Calculated properties

Crystal; System; Method; Remark; Result
dried amorphous SiO2, with strained, exposed Si and 1.4 free OH per nm²; "surface Si atom (bonded to 3 O, and to O of the adsorbate; 1.5 Å below the adsorbate-free surface's top heavy atom) beside reacted tBuCOOH (split into C5H9O2 (on Si) and H (on O)), coverage 0.69 per nm²"; r2SCAN on r2SCAN+rVV10 geometries; "one small patch, and a learned potential made the glass; the surface is metastable, as it has a lower form; other products may be lower"; "net Bader charge of the silicon atom in the ground state 3.23 e; final-state Bader charge of Si, including the core-hole charge 3.48 e"
bare NiSi (010) substrate (Pnma axes, b < a, c); "Si atom (in H7NSi3; bonded to 3 H and N) of reacted trisilylamine (split into H7NSi3 (on Ni and Si), H (on Si) and H (on Ni)), surface coverage 0.89 nm⁻²"; r2SCAN on r2SCAN+rVV10 geometries; "the thin slab distorts; the surface is metastable, as it has a lower form; other products may be lower"; "net Bader charge of the silicon atom in the ground state 2.70 e; final-state Bader charge of Si, including the core-hole charge 1.85 e; change in adsorbate Bader electron population from the ground state to the core-hole state (overestimates electron transfer) 0.65"
bare Si(100) slab with p(2×2) dimer buckling; "surface Si atom (bonded to H and 3 Si; 0.3 Å below the adsorbate-free surface's top heavy atom) beside reacted SiH3(NiPr2) (split into C6H16NSi (on Si) and H (on Si)), surface coverage 0.85 nm⁻²"; r2SCAN on r2SCAN+rVV10 geometries; other products may be lower; "net Bader charge of the silicon atom in the ground state 0.59 e; final-state Bader charge of Si, including the core-hole charge -0.62 e"
4H-SiC; (O(C) + N(C)) complex, 4H polytype, charge +1, on the C site with 4 Si at 1.89 Å, atom: Si with 1 O at 1.83 Å, 2 C at 1.87 Å and 1 Si at 2.41 Å, 1.8 Å from the defect; r²SCAN; -; "net Bader charge on Si in the ground state 2.06 e; Si Bader charge variation ΔQ with respect to the perfect lattice -0.67 e"